HfO2 in the tetragonal P42/nmc phase with 12.5% scandium and 12.5% tantalum substitution on the cation sublattice, zero stress, one Hf24Sc4Ta4O64 special quasirandom structure (SQS) / DFT-PBEsol (remark: the same calculation in r2SCAN+rVV10 missed its lab check; the tetragonal cell is distorted, and is tetragonal only on average) / average clamped static dielectric constant 37.1 / ε_min^S (static, smallest principal value) 19.4 / intermediate principal value of the clamped static dielectric tensor 38.6 / highest principal static k value at fixed strain 53.3
tetragonal (P42/nmc) phase of ZrO2 doped with Y on 6.25% of cation sites, with 1.56% of the O sites vacant for charge compensation, in-plane cell vectors of the polar phase's (111) plane scaled by -3% biaxial strain, own orientation of lowest energy, one special quasi-random Zr30Y2O63 cell / DFT-r2SCAN (remark: the same calculation in r2SCAN+rVV10 missed its lab check; the tetragonal cell is distorted, and is tetragonal only on average) / average clamped static dielectric constant 26.6 / zero-frequency out-of-plane permittivity, strain-clamped, with the fourfold axis roughly 55° from the film normal 27.6 / ε_min^S (static, smallest principal value) 18.1 / intermediate principal value of the clamped static dielectric tensor 29.8 / highest principal static k value at fixed strain 32.1
anatase TiO2 with 2 Ti replaced by Ge in a supercell of 8 formula units, stress-free C2/m structure, single quasirandom configuration, ideal anatase frame with a ≤ b, single-domain state at fixed strain and 0 K / DFT-PBEsol (remark: the same calculation in r2SCAN+rVV10 missed its lab check) / orientationally averaged static dielectric constant 32.1 / εa(0) 35.3 / zero-frequency dielectric constant for E ∥ b 37.8 / static εr along c 23.1
monoclinic (P21/c) HfO2 with Sr on 3.12% of the cation sites and compensating vacancies on 1.56% of the O sites, clamped to the polar phase's (111) plane at +3% biaxial strain, in its own lowest orientation, one quasi-random Hf31SrO63 cell / r2SCAN+rVV10 (remark: not checked against measurements) / average clamped static dielectric constant 18.5 / static permittivity normal to the film at fixed strain, with its long axis at about 55° to the film's normal, its twofold axis at about 55° to the film's normal and the normal within its obtuse angle 19.1 / mean high-frequency relative permittivity 4.64 / ε_min^S (static, smallest principal value) 15.3 / intermediate principal value of the clamped static dielectric tensor 19.4 / highest principal static k value at fixed strain 20.7